Formula & Space group & Case & Method & Surface formation energy [J m-2] \\
\hline
(100) Rh$_3$GeBi$_2$ surface & Cmc2$_1$ & 11.6 Å thick layer & MACE-MPA-0 (machine-learned potential) & 0.50 \\
(11$\bar{2}$0) LaZnPS surface & R$\bar{3}$m & 10.8 Å thick layer & MACE-MPA-0 (machine-learned potential) & 0.59 \\